Calculated properties

Compound  Space group  Case  Method  Remark  Result
ThHg2  P63/mmc  (11-20) surface, 4.8 Å film  DFT (PBEsol)  -  work function 4.14 eV
tungsten mononitride (WN)  P63mc  (10-10)-oriented surface, 5.0 Å thick film  DFT (PBEsol)  -  mean distance to the nearest neighbour 1.914 Å; distance between the film's outermost nuclei 3.460 Å; shortest distance between two atoms 1.914 Å
platinum dibismuthide (PtBi2)  I4/mmm  -  DFT (PBE)  -  bulk modulus 51 GPa
diamond-cubic Ge  Fd-3m  (001) surface, 15.6 Å film, hydrogen-capped  PBE+D3(BJ)  doubtful: it includes the strain energy of another functional's geometry  surface energy relative to the bulk and H2 molecules 0.789 J/m²
Al2PAs  P3m1  -  DFT (PBEsol)  -  computed widest gap near the Fermi level 1.214 eV; computed gap between filled and empty levels 1.214 eV
Ge3Si3N8  P-6  In(Ge), 1 in every 6 substituted  DFT (PBEsol)  -  lattice constant a 7.957 Å; lattice constant c 3.023 Å; mean distance from the doped site to its 4 nearest neighbours 2.033 Å; change in volume per atom 3.394 %
CdNiCl4  C2/m  -  DFT-LDA  -  volume 20.1 Å³ per atom
MgCdZn2S4  P3m1  Hg(Cd), 1 in every 4 substituted  DFT (PBEsol)  -  computed widest gap near the Fermi level 1.421 eV; computed gap between filled and empty levels 1.421 eV
Fe2RhCo  P4/mmm  (110)-oriented surface, 6.1 Å thick film  DFT (PBEsol)  -  computed band gap 0.00 eV
Si7C  P-43m  -  PBE+D3  -  density of states within about 0.4 eV of the Fermi level 0.086 states/eV per atom
GeSi2N4  I-42d  neutral Ge(Si), 28-atom cell, chemical potentials of the pure elements  DFT (r2SCAN)  doubtful: it includes the strain energy of another functional's geometry  formation energy 2.43 eV
Mg4ZnO5  R-3m  H(O) (site 3 of 3), 1 in every 20 substituted  DFT (PBEsol)  -  substitution energy 6.23 eV